[DFT (PBE)] ordered Mg0.5Zn0.5Se in R-3m (remark: doubtful: the cell is unstable against strain in DFT): elastic stiffness coefficient c11 = 103.9 GPa, elastic stiffness coefficient c12 = 55.69 GPa, elastic stiffness coefficient c13 = 37.00 GPa, elastic stiffness coefficient c33 = 122.4 GPa, elastic stiffness coefficient c44 = 12.78 GPa, polycrystalline shear modulus in the Voigt-Reuss-Hill approximation = 15.72 GPa